DFT results

Pr2Mn3Cu9As7 in P-6
functional: r2SCAN meta-GGA
remark: 4f levels left out
calculated electronic band gap: 0.00 eV